DFT results

A neutral interstitial lithium atom in triclinic AlBr4 (P-1) (30-atom cell) was studied in r²SCAN+D3(BJ), where its max. displacement of host atoms equals 0.943 angstrom.
Within hybrid DFT (HSE06), cubic Al2Ti6C (Fm-3m) is found to have an average DOS within approximately ±0.2 eV of the Fermi level of 0.775 states/eV per atom, a spin polarization ratio near the Fermi energy of -54.95 % and a maximum local spin moment of 0.234 μ_B.
Within DFT (r2SCAN), the (010) surface of RbCaBrI2 (P21/m) (9.2 Å film) is found to have a γ_surf of 0.18 J/m^2.
Within rev-vdW-DF2, the (10-10) facet of hexagonal AlPt5 (P-62m) (16.6 Å film) is found to have an electron work function of 5.54 eV.
Within GAM, a neutral aluminum vacancy in tetragonal AlCo2Mo (P4/mmm) (32-atom cell) is found to have an average DOS within approximately ±0.4 eV of the Fermi level of 0.770 states/eV per atom.
Within DFT (PBEsol), a neutral tellurium vacancy (site 2 of 2) in triclinic Y6Si2SbTe3 (P-1) (36-atom cell, from the pure elements) is found to have a formation energy of 3.91 eV.
Within MS1, a neutral calcium self-interstitial in trigonal CuMgCa (P31m) (27-atom cell) is found to have an average DOS within approximately ±0.4 eV of the Fermi level of 0.563 states/eV per atom.
Ni substituting for Pd in BaPd2Al3 (P6/mmm) (1 in 12) was studied in DFT (PBEsol), where its ΔE_sub equals 0.92 eV.